DFT results

rev-vdW-DF2 run on clean aluminum (111) surface, ordered monolayer of the carboxylic acid C12H24O2 (R-COOH → RCOO* + ½ H2, R = undecyl), 4.84 molecules/nm², 1 per cell (remark: not checked against measurements) finished: work function of the uncoated surface = 4.32 eV
rev-vdW-DF2 run on clean iridium (111) surface, ordered monolayer of the phosphonic acid C6H7O3P (R-PO(OH)2 → RPO3* + H2, R = phenyl), 5.24 molecules/nm², 2 per cell (remark: not checked against measurements) finished: work function of the uncoated surface = 5.78 eV
optB88-vdW on rev-vdW-DF2 geometries run on clean nickel (111) surface, ordered monolayer of the phosphonic acid C18H39O3P (R-PO(OH)2 → RPO3* + H2, R = octadecyl), 3.85 molecules/nm², 1 per cell (remark: not checked against measurements; noisy by about 0.05 eV) finished: work function of the uncoated surface = 5.39 eV